Simulation summary

With r²SCAN+rVV10, we obtain for Cd2SnSe4 (I-4) a ΔE_f of -0.6 eV/atom.
Calculations on NaCu2TaS4 (Ama2, no. 40) with r²SCANh yield a ΔE_f of -0.9 eV/atom.